First-principles data

cubic Cu$_{3}$PTe$_{4}$ (P$\bar{4}$3m) by DFT-PBEsol => volume 25.1 Å³ per atom
cubic Sr$_{7}$MgSi$_{4}$ (P$\bar{4}$3m) by DFT-PBEsol => volume 33.9 Å³ per atom
CaGa2SiN4 (I-42m), at 12 GPa by r2SCAN+D3(BJ) => volume 10.7 Å³ per atom
trigonal Si$_{3}$GeSn$_{2}$ (P3m1) by DFT-r2SCAN => volume 25.2 Å³ per atom